Computed values

| Formula | Symmetry | Case | Method | Remark | Result | lab value |
|---|---|---|---|---|---|---|
| Cu2LaGeSi | I4mm, #107 | aluminum substitutional on silicon, 1/5 substitution | HISS | - | near-Fermi-level density of states (DOS, window half-width ≈ 0.4 eV) 0.245 states/eV per atom | - |
| Zr6CN2 | P-31m | neutral Zr vacancy, 27-atom cell | TM | - | near-Fermi-level density of states (DOS, window half-width ≈ 0.4 eV) 0.793 states/eV per atom | - |
| L12 TiPd3 | Pm-3m | Sc substituting for Ti, 1 in 8 | DFT-HSE06 | doubtful: the k-mesh, or the interpolation on it, may be too coarse | near-Fermi-level density of states (DOS, window half-width ≈ 0.4 eV) 0.143 states/eV per atom | - |
| scandium niobium germanide (ScNbGe) | - | (001) surface slab, approximately 7 Å thick, indexed in the unit cell of the ordered structure | DFT (LDA) | - | near-Fermi-level density of states (DOS, window half-width ≈ 0.2 eV) 1.002 states/eV per atom | - |
| Ir-Co compound IrCo | P-6m2, #187 | (11-20) slab, slab thickness = 5.3 Å | DFT (LDA) | - | magnetic moment 1.02 Bohr magnetons per atom | - |
| W-Rh-Pt compound WRhPt | I4mm, #107 | (110) slab, slab thickness = 5.8 Å | DFT-r2SCAN | - | near-Fermi-level density of states (DOS, window half-width ≈ 0.2 eV) 0.881 states/eV per atom | - |
| iridium germanide (Ir5Ge7) | I4mm, #107 | neutral iridium-on-germanium antisite defect (5-fold site), simulation box of 36 atoms | DFT-PBEsol | - | near-Fermi-level density of states (DOS, window half-width ≈ 0.4 eV) 0.454 states/eV per atom | - |
| CdNa2SiSe4(001) | I-42m, #121 | slab thickness = 9.9 Å | DFT-HSE06 | - | calculated smallest valence-to-conduction band gap at the same k-point 0.660 eV | - |
| potassium niobium oxide (KNbO3) | P4mm, #99 | - | DFT-PBEsol | doubtful: a reported test of magnetic order or of stability may not show what is said of it | cell parameter a 3.970 Å; c-axis lattice parameter 4.066 Å | a = 3.997, c = 4.064 Å (tetragonal, phase above 224 C) |
| Ga4Al4PAs7 | R3 | In substituting for Al (site 2 of 2), 1 in 8 | r2SCAN+D3(BJ) | - | energy of substitution 0.44 eV | - |
| Ge3Si | C2, #5 | gallium substitutional on silicon (next to 3 Ge and 1 Si), 1/6 substitution | OFR2 | doubtful: it includes the strain energy of another functional's geometry | energy of substitution 0.38 eV | - |
| Ba4SiGeTe8 | Pm | - | DFT-HSE06 | - | mixing energy relative to Ba2SiTe4 and Ba2GeTe4 in the P21/m structure 0.466 meV/atom | - |